DFT results

DFT (r2SCAN) predicts that an Ag_Hg center in HgSe in #136 (1 in 16) has a substitution energy of 0.8 eV.
r2SCAN+SOC gives a Zn_Rh center (12-fold site) in Al5Rh2 in #194 (1 in 8) a substitution energy of 3.5 eV.
PET-OMat-S (machine-learned potential) gives a Cu_Zn center (site 1 of 2) in ZnCd3S4 in #156 (1 in 6) a substitution energy of 1.6 eV.
PET-MAD-S 1.6 (machine-learned potential) predicts that an I_Se center (site 2 of 2) in GaY8Se4S3 in #166 (1 in 8) has a substitution energy of 2.3 eV.
hybrid DFT (HSE06) predicts that a Ge_As center in rock-salt InAs (1 in 16) has a substitution energy of 0.8 eV.
DFT (r2SCAN) predicts that a Ca_Ba center (14-fold site) in Ag3Ba5 in #193 (1 in 20) has a substitution energy of 0.0 eV.
DFT-PBEsol gives a Br_Cl center (site 2 of 2) in SnTl2SrCl6 in #146 (1 in 18) a substitution energy of 0.3 eV.
SOGGA11 gives a Sn_As center (site 2 of 2) in Ca8As5S in #82 (1 in 10) a substitution energy of 1.1 eV.
mBEEF gives a Cd_Ga center in AlGa2In3Sb6 in #115 (1 in 4) (remark: doubtful: it includes the strain energy of another functional's geometry) a substitution energy of 0.5 eV.
r2SCAN+SOC predicts that a vanadium atom occupying a W lattice site (14-fold site) in CrW4Ta3 in #123 (1 in 16) has a substitution energy of 0.0 eV.
SevenNet-l3i5 (machine-learned potential) predicts that a Rh_S center (site 1 of 3) in Cu2C3S3 in #2 (1 in 12) has a substitution energy of 1.8 eV.
DFT-PBEsol predicts that a Cd_Bi center (site 2 of 2) in Bi2ScLaO6 in #146 (1 in 6) has a substitution energy of 1.3 eV.
DFT-PBEsol predicts that a La_Y center (10-fold site) in NiY2Ge6 in #6 (1 in 8) has a substitution energy of 0.2 eV.
DFT (LDA) gives a Ta_Zr center in Bi2ZrHf3P2 in #156 (1 in 4) (remark: doubtful: it includes the strain energy of another functional's geometry) a substitution energy of 1.6 eV.
MACE-MPA-0 (machine-learned potential) predicts that a Sn_Pd center in CsCl-type AlPd (1 in 16) has a substitution energy of 3.2 eV.
PET-MAD-S 1.6 (machine-learned potential) gives an In_Mo center in MoNbZrN3 in #164 (1 in 8) a substitution energy of 1.9 eV.
DFT (r2SCAN) predicts that Lu substituting for Sn in alpha-PbO2-type SnO2 in Pbcn (1 in 8) has a substitution energy of -2.6 eV.
PET-OMat-S (machine-learned potential) predicts that a Sb_Sn center in SnPbTe2 in #38 (1 in 6) (remark: doubtful: it includes the strain energy of another functional's geometry) has a substitution energy of 0.7 eV.
PET-OMAD-S (machine-learned potential) predicts that a Bi_Te center in HfSTe in #164 (1 in 8) (remark: doubtful: it includes the strain energy of another functional's geometry) has a substitution energy of 1.5 eV.
SCAN+rVV10 gives Si substituting for N (next to 3 In and 3 Sc) in ScInN2 in C2/c (1 in 16) (remark: doubtful: it includes the strain energy of another functional's geometry) a substitution energy of 6.2 eV.
DFT (r2SCAN) predicts that Cd substituting for Ga (site 2 of 3) in Ba2Au3Ga4Ge in C222 (1 in 12) has a substitution energy of 0.2 eV.
rev-vdW-DF2 predicts that a Ta_Hf center (next to 3 Se and 3 Te) in TiHf3Se4Te4 in #156 (1 in 9) (remark: doubtful: it includes the strain energy of another functional's geometry) has a substitution energy of 2.0 eV.
DFT-PBEsol gives a Nd_La center in CuLaO3 in #40 (1 in 6) a substitution energy of 0.0 eV.
BEEF-vdW predicts that a Ta_Nb center in beta-W-type InNb3 (1 in 24) (remark: doubtful: it includes the strain energy of another functional's geometry) has a substitution energy of 0.2 eV.